Computed values

Crystal  Symmetry  Functional  Formation energy referenced to the Fm-3m phases of Mg₂Ge and Mg₂Si [meV per atom]
Mg₄SiGe  P4/mmm, tetragonal  revTPSS  -0.044